DFT results

Pb5S2Se2Te (R3m) (-2% [0001] uniaxial strain) was studied in r2SCAN, where its ΔE vs. the undeformed cell equals 1.763 meV/atom and its σ (uniaxial, tension positive) equals -0.941 GPa.
Within r2SCAN, BiInO3 (Pna21) ((010) plane strained biaxially by +1%) is found to have a ΔE vs. the undeformed cell of 1.513 meV/atom and an average of the two in-plane principal stresses (tension taken as positive) of 1.710 GPa.
HfZrN2O (I4mm) (+1.5% uniaxial strain along [110]) was studied in PBEsol, where its ΔE vs. the undeformed cell equals 2.729 meV/atom and its σ (uniaxial, tension positive) equals 3.416 GPa.
AcLaTl2Se2S2 (P2/m) (+0.75% shear, axes [010] and [100]) was studied in SevenNet-l3i5 (machine-learned potential), where its ΔE vs. the undeformed cell equals 0.112 meV/atom and its tangential stress equals 0.148 GPa.
Mg3Hf2TiIr3Ga3 (Imm2) ((001) plane strained biaxially by +1.2%) was studied in PET-OMAD-S (machine-learned potential), where its ΔE vs. the undeformed cell equals 0.950 meV/atom and its average of the two in-plane principal stresses (tension taken as positive) equals 0.827 GPa.
Al3NPAs (Imm2) (-1% [010] uniaxial strain) was studied in r2SCAN, where its ΔE vs. the undeformed cell equals 0.862 meV/atom and its σ (uniaxial, tension positive) equals -1.626 GPa.
Within PBEsol, CaO (+1.5% [110] uniaxial strain) is found to have a ΔE vs. the undeformed cell of 1.759 meV/atom and a σ (uniaxial, tension positive) of 2.806 GPa.
Within r2SCAN, InGa2P3 (P3m1) ((0001) plane strained biaxially by -0.8%) is found to have a ΔE vs. the undeformed cell of 1.564 meV/atom and an average of the two in-plane principal stresses (tension taken as positive) of -1.441 GPa.
Within PBEsol, Cu3N (Pm-3m) (+2.4% biaxial strain in the (110) plane) is found to have a ΔE vs. the undeformed cell of 7.854 meV/atom and an average of the two in-plane principal stresses (tension taken as positive) of 3.953 GPa.
Within EAM (force field), Ag10PtAu (Fmmm) ((100) plane strained biaxially by +1.5%) is found to have a ΔE vs. the undeformed cell of 3.601 meV/atom and an average of the two in-plane principal stresses (tension taken as positive) of 2.240 GPa.
Si2CGe (Pmm2) (-1.5% [010] uniaxial strain) was studied in optB86b-vdW (remark: doubtful), where its ΔE vs. the undeformed cell equals 1.743 meV/atom.
Within LDA, CaScCu2Pb2 (P-3m1) (+1% biaxial strain in the (0001) plane) (remark: doubtful) is found to have a ΔE vs. the undeformed cell of 1.591 meV/atom.
3C-SiC (F-43m) (+1.5% shear, axes [110] and [001]) was studied in r²SCAN+D4, where its ΔE vs. the undeformed cell equals 1.903 meV/atom and its tangential stress equals 3.959 GPa.
TaRu3Ge2 (P4/mmm) (-1.6% [001] uniaxial strain) was studied in r2SCAN (remark: doubtful), where its ΔE vs. the undeformed cell equals 2.754 meV/atom.
BaMgAsBr (P4/nmm) ((110) plane strained biaxially by +2%) was studied in LDA, where its ΔE vs. the undeformed cell equals 5.067 meV/atom and its average of the two in-plane principal stresses (tension taken as positive) equals 1.455 GPa.
Within PBEsol, Cs2HgGeSe4 (I-42m) (-3.6% [110] uniaxial strain) is found to have a ΔE vs. the undeformed cell of 1.934 meV/atom and a σ (uniaxial, tension positive) of -0.547 GPa.